formula & space group & case & theory & remark & result & measured \\
\hline
Mo7 Ti1 & Cmmm, orthorhombic & substitutional Nb on the Ti site (Nb_Ti), on 1 of 4 sublattice sites & PBEsol & - & density of states within about 0.4 eV of the Fermi energy 0.540 states/eV per atom & - \\
C4 Nb3 Zr1 & R-3m, rhombohedral & - & PBEsol & - & density of states within about 0.4 eV of the Fermi energy 0.330 states/eV per atom & - \\
ordered Ge0.125Si0.875 & R3, rhombohedral & - & revPBE & - & density of states within about 0.4 eV of the Fermi energy 0.124 states/eV per atom & - \\
Se4 Sn1 Zr1 & P2/m, monoclinic & substitutional P on the Se site (P_Se) (next to 2 Sn and 1 Zr), on 1 of 16 sublattice sites & LDA & - & density of states within about 0.4 eV of the Fermi energy 0.303 states/eV per atom & - \\
B2 Nb1 Ti1 & Amm2, orthorhombic & - & PBEsol & doubtful: the average over energy may be far from the value at the Fermi level itself, and can even change the other way & density of states within about 0.4 eV of the Fermi energy 0.418 states/eV per atom & - \\
IrNi3Ge2Si2 & Pm & - & PBE & - & density of states within about 0.4 eV of the Fermi energy 0.304 states/eV per atom & - \\
RuNi2AgAl4 & P4/mmm & Li substituting for Ag, 1 in 4 & LDA & - & density of states within about 0.4 eV of the Fermi energy 0.433 states/eV per atom & - \\
NbV5Ga2 & P-4m2 & - & PBEsol & - & density of states within about 0.4 eV of the Fermi energy 1.384 states/eV per atom & - \\
Ge1 Nb1 Si1 Ti1 & Cm, monoclinic & neutral H interstitial (H_i), supercell of 32 atoms & r2SCAN+SOC & - & density of states within about 0.4 eV of the Fermi energy 0.443 states/eV per atom & - \\
Ti5Al2C3 MAX phase & - & - & PBEsol & - & density of states within about 0.4 eV of the Fermi energy 0.352 states/eV per atom & - \\
C1 Si1 Sn2 & P3m1, trigonal & - & PBE & - & density of states within about 0.4 eV of the Fermi energy 0.180 states/eV per atom & - \\
Hf2S2TeSe & P3m1 & neutral Se-on-Te antisite (site 1 of 2), 36-atom cell & LDA & doubtful & density of states within about 0.4 eV of the Fermi energy 0.157 states/eV per atom & - \\
Nb1 S2 Se2 W1 & P3m1, trigonal & - & GFN1-xTB (tight binding) & - & density of states within about 0.4 eV of the Fermi energy 0.524 states/eV per atom & - \\
CaScPt4 & F-43m & - & PBE & - & density of states within about 0.4 eV of the Fermi energy 0.677 states/eV per atom & - \\
Nb1 Ti1 & Cmmm, orthorhombic & - & PBEsol & - & density of states within about 0.4 eV of the Fermi energy 1.696 states/eV per atom & - \\
Se8 Ta1 W2 Zr1 & Pmm2, orthorhombic & - & r2SCAN+rVV10 & - & density of states within about 0.4 eV of the Fermi energy 0.415 states/eV per atom & - \\
Sc3BIn & R-3m & - & PBEsol & doubtful & density of states within about 0.4 eV of the Fermi energy 0.826 states/eV per atom & - \\
B8 Sc3 Y1 & P6/mmm, hexagonal & substitutional C on the B site (C_B) (site 1 of 2), on 1 of 16 sublattice sites & PBEsol & - & density of states within about 0.4 eV of the Fermi energy 0.293 states/eV per atom & - \\
C2 Hf2 N1 Ti1 & I4mm, tetragonal & - & PBEsol & - & density of states within about 0.4 eV of the Fermi energy 0.237 states/eV per atom & - \\
B2 Co3 Ni1 & Cmmm, orthorhombic & - & PBEsol & - & density of states within about 0.4 eV of the Fermi energy 0.979 states/eV per atom; spin polarization near EF -42.32 %; largest local magnetic moment (spin contribution) 0.981 μB & - \\
Fe2O3 (ferric oxide) & R-3c, rhombohedral & - & PBE & - & density of states within about 0.4 eV of the Fermi energy 0.746 states/eV per atom; spin polarization near EF -80.79 %; largest local magnetic moment (spin contribution) 0.863 μB & ordered moment = 5 μB (α, corundum, for Fe) \\
Co1 Ni1 Si4 & R-3m, rhombohedral & substitutional Zn on the Si site (Zn_Si) (4-fold site), on 1 of 16 sublattice sites & PBEsol & - & density of states within about 0.4 eV of the Fermi energy 0.258 states/eV per atom & - \\
rhombohedral Th2Co17 & - & neutral Co vacancy (V_Co) (site 4 of 4), supercell of 38 atoms & PBEsol & - & density of states within about 0.4 eV of the Fermi energy 1.250 states/eV per atom; spin polarization near EF -57.83 %; net spin magnetic moment per cell 44.9 μB; largest local magnetic moment (spin contribution) 1.633 μB & - \\
C2 Mn1 Nb4 S4 & P2/m, monoclinic & substitutional Br on the S site (Br_S) (4-fold site), 25% Br-doped & LAK & - & density of states within about 0.4 eV of the Fermi energy 0.279 states/eV per atom; spin polarization near EF -1.84 %; net spin magnetic moment per cell 4.723 μB; largest local magnetic moment (spin contribution) 4.200 μB & - \\